Hf2Au2Al (Cmmm) | r2SCAN | resistivity times mean free path along worst axis: 23.0 ×10⁻¹⁶ Ω m²
CaPd4As3 (P4/mmm, no. 123) | r2SCAN | resistivity times mean free path along worst axis: 14.0 ×10⁻¹⁶ Ω m²